Simulation summary

LAK on r2SCAN geometries gives an O atom (bonded to 2 In and 1 Ga; 3.75 Å from the defect) at an O vacancy (charge 0; the missing O was bonded to 1 In, 1 Ga and 2 Zn; nearest metals Ga at 1.7 Å, Zn at 1.7 Å, In at 2.6 Å, Zn at 2.8 Å and Ga at 3.7 Å) in a-InGaZnO4 obtained at a quenching rate of 3 K ps⁻¹ (remark: such values missed their lab check; a learned potential made the glass; the sign means little, as η is near 1) a ¹⁷O quadrupole coupling C_Q (eQV_zz/h) of -2.74 MHz.